Computed values

Q: What does r2SCAN meta-GGA give for Ti 2p core electrons in tetragonal Ti5Se4 in I4/m, No. 87 (reference: titanium, in space group 194)?
A: The Fermi-level-referenced binding energy (BE) is 453.49 eV, the shift in binding energy is -0.31 eV, the ΔBE (initial-state contribution) is 0.01 eV and the final-state contribution to the core-level shift is -0.31 eV.

Task: estimate the r2SCAN meta-GGA result for the V 2p core level of VPd2 in Immm (reference: vanadium, in space group 229).
Answer: Fermi-level-referenced binding energy (BE) 511.96 eV, shift in binding energy -0.14 eV, ΔBE (initial-state contribution) 0.60 eV and final-state contribution to the core-level shift -0.74 eV

Q: What does r2SCAN meta-GGA give for Ca 2p core electrons in tetragonal Ca5Zn2Sn in I4/mcm, No. 140 (reference: calcium, in space group 225)?
A: The Fermi-level-referenced binding energy (BE) is 345.69 eV, the shift in binding energy is -0.51 eV, the ΔBE (initial-state contribution) is -0.46 eV and the final-state contribution to the core-level shift is -0.05 eV.

Q: What does r2SCAN meta-GGA give for Au 4f core electrons in orthorhombic La6Au2Al in Immm, No. 71 (reference: gold, in space group 225)?
A: The Fermi-level-referenced binding energy (BE) is 84.82 eV, the shift in binding energy is 0.82 eV, the ΔBE (initial-state contribution) is 0.98 eV and the final-state contribution to the core-level shift is -0.16 eV.

Q: What does r2SCAN meta-GGA give for the Ru 3d core level of Pr2Ru3Ge5 in P4/mnc (reference: ruthenium, in space group 194)?
A: The Fermi-level-referenced binding energy (BE) is 279.33 eV, the shift in binding energy is -0.67 eV, the ΔBE (initial-state contribution) is -0.83 eV and the final-state contribution to the core-level shift is 0.16 eV.

Q: What does r2SCAN meta-GGA give for Ca 2p core electrons in orthorhombic Sr6CaMg5 in Cmmm, No. 65 (reference: calcium, in space group 225)?
A: The Fermi-level-referenced binding energy (BE) is 346.17 eV, the shift in binding energy is -0.03 eV, the ΔBE (initial-state contribution) is 0.11 eV and the final-state contribution to the core-level shift is -0.14 eV.

Q: What does HSE06 hybrid DFT give for the La 3d5/2 core level of CaLaPd in I4mm?
A: The Fermi-level-referenced binding energy (BE) is 826.73 eV.

Task: estimate the r2SCAN meta-GGA result for the C 1s core level of Zr2CS MAX phase in P63/mmc (reference: graphite, in space group 194).
Answer: Fermi-level-referenced binding energy (BE) 282.44 eV, shift in binding energy -1.96 eV, ΔBE (initial-state contribution) -0.71 eV and final-state contribution to the core-level shift -1.25 eV

Q: What does HSE06 hybrid DFT give for Nb 3d5/2 core electrons in trigonal Nb2C in P-3m1, No. 164?
A: The Fermi-level-referenced binding energy (BE) is 202.15 eV.

Task: estimate the r2SCAN meta-GGA result for Ta 4f core electrons in L12 TaCo3 in Pm-3m, No. 221 (reference: tantalum, in space group 229).
Answer: Fermi-level-referenced binding energy (BE) 22.62 eV, shift in binding energy 1.02 eV, ΔBE (initial-state contribution) 0.76 eV and final-state contribution to the core-level shift 0.26 eV

Q: What does HSE06 hybrid DFT give for B 1s core electrons in tetragonal BaIr2B2 in I4/mmm, No. 139?
A: The Fermi-level-referenced binding energy (BE) is 188.19 eV.

Q: What does r2SCAN meta-GGA give for In 3d core electrons in orthorhombic BiIn2S4 in Imma, No. 74 (reference: indium, in space group 139)?
A: The Fermi-level-referenced binding energy (BE) is 444.49 eV, the shift in binding energy is 0.59 eV, the ΔBE (initial-state contribution) is 0.75 eV and the final-state contribution to the core-level shift is -0.15 eV.